- CaLaCo [Cmcm]: DFT (r2SCAN) formation energy 0.0 eV per atom
- Cs3CuF7 [P4/mbm, no. 127]: DFT (r2SCAN) formation energy -2.3 eV per atom
- K2CaMnCl6 [R-3, no. 148]: r2SCAN+U+rVV10 formation energy -2.2 eV per atom
- ZrTiBr4 [Cm]: r2SCAN+U+rVV10 formation energy -1.4 eV per atom